{"compound": "GaPtRhZr", "space_group": "I-4m2", "method": "DFT-r2SCAN", "interband ε2 (3 eV)": 21, "interband ε2 (5 eV)": 14}